Computed values

With r2SCAN, we obtain for a (0001)-oriented surface of SrNi$_{3}$B (space group P6/mmm) (remark: on (0001), S next to Ni and Sr, H to Ni) a r2SCAN energy of H$_{2}$S fragments coadsorbed on neighboring sites of -2.46 eV.
With r2SCAN, we obtain for a (100)-oriented surface of SrPd$_{2}$Zn$_{3}$ (space group Cmcm) (remark: on (100), S next to Sr and Zn, H to Zn) a r2SCAN energy of H$_{2}$S fragments coadsorbed on neighboring sites of -2.07 eV.
Calculations on a (11$\bar{3}$)-oriented surface of HfNi$_{3}$Si$_{2}$ (space group C2/m) with r2SCAN (remark: on (11−3), next to Hf and Ni) yield a r2SCAN energy of H$_{2}$S fragments coadsorbed on neighboring sites of -2.51 eV.